Calculations on a-(TiO$_2$)$_{0.58}$(Ta$_2$O$_5$)$_{0.136}$(TeO$_2$)$_{0.284}$ with r²SCAN+rVV10 (remark: a learned potential made the glass) yield a mean Born effective charge (BEC) on oxygen atoms of -2.55 e, a mean Born effective charge (BEC) on tantalum atoms of 6.56 e, a mean Born effective charge (BEC) on tellurium atoms of 4.69 e and a mean Born effective charge (BEC) on titanium atoms of 5.29 e.
With r²SCAN+rVV10, we obtain for a-(SiO$_2$)$_{0.675}$(La$_2$O$_3$)$_{0.225}$(B$_2$O$_3$)$_{0.099}$ (remark: a learned potential made the glass) a mean Born effective charge (BEC) on boron atoms of 2.21 e, a mean Born effective charge (BEC) on lanthanum atoms of 4.00 e, a mean Born effective charge (BEC) on oxygen atoms of -1.92 e and a mean Born effective charge (BEC) on silicon atoms of 3.26 e.
Calculations on a-(SiO$_2$)$_{0.688}$(MgO)$_{0.271}$(La$_2$O$_3$)$_{0.042}$ with r²SCAN+rVV10 (remark: a learned potential made the glass) yield a mean Born effective charge (BEC) on lanthanum atoms of 3.82 e, a mean Born effective charge (BEC) on magnesium atoms of 2.04 e, a mean Born effective charge (BEC) on oxygen atoms of -1.72 e and a mean Born effective charge (BEC) on silicon atoms of 3.15 e.
With r²SCAN+rVV10, we obtain for a-C$_{45}$N$_{23}$Si$_{17}$H$_{15}$ (3.127 g/cm3) (remark: a learned potential made the glass; the glass is under strong stress; the alloy has partly unmixed) a mean Born effective charge (BEC) on carbon atoms of -0.07 e, a mean Born effective charge (BEC) on hydrogen atoms of 0.10 e, a mean Born effective charge (BEC) on nitrogen atoms of -2.54 e and a mean Born effective charge (BEC) on silicon atoms of 3.48 e.
Calculations on a-Ge$_{31}$As$_{31}$S$_{38}$ (at.%) with r²SCAN+rVV10 (remark: a learned potential made the glass) yield a mean Born effective charge (BEC) on arsenic atoms of 0.04 e, a mean Born effective charge (BEC) on germanium atoms of 2.18 e and a mean Born effective charge (BEC) on sulfur atoms of -1.82 e.
With r²SCAN+rVV10, we obtain for a-Ge$_{20}$Sb$_{12}$Se$_{68}$ (at.%) (remark: a learned potential made the glass) a mean Born effective charge (BEC) on germanium atoms of 2.43 e, a mean Born effective charge (BEC) on antimony atoms of 2.73 e and a mean Born effective charge (BEC) on selenium atoms of -1.20 e.